DFT results

| compound | space group | system | theory | result |
|---|---|---|---|---|
| Y4GaN5 | Pca21 | - | DFT-r2SCAN | mass density 5.84 g/cc; ΔE vs. competing phases 76 meV atom⁻¹; cohesive energy 5.95 eV atom⁻¹ |
| strontium titanium vanadium nitride (Sr₃Ti₂VN₆) | P2₁/m | double counting: following, bands: r2scan, kelvin: 600 | r2SCAN+DMFT at 600 K, paramagnetic | DMFT gap in the paramagnetic phase 0.0 eV; effective mass enhancement from dynamical mean-field theory 1.27; DMFT Sommerfeld coefficient Cel/T per formula unit 3.8 mJ/(mol K²); largest dynamically screened local magnetic moment along a single axis in the paramagnetic phase (DMFT) 0.20 μ_B; largest equal-time local moment along one axis in DMFT 1.60 μ_B |
| Sr4CoPd3As4 | P63/mmc | double counting: fixed, bands: r2scan, kelvin: 600 | r2SCAN+DMFT at 600 K with a fixed double counting | spectral weight on magnetic ions normalised to the total at the poorer edge of the DMFT energy gap, assigned 0 if there is no gap or a broad band sets it 0.00 % |
| Ti₂Co₃RuIn₂ intermetallic | Pn3̄m | - | DFT-r2SCAN | formation energy -0.3 eV atom⁻¹ |